Calculated properties

formula & symmetry & theory & shear modulus μ [GPa] & Young's modulus [GPa] \\
\hline
FeCoSi2 & P2_1 & r2SCAN meta-GGA & 145 & 361 \\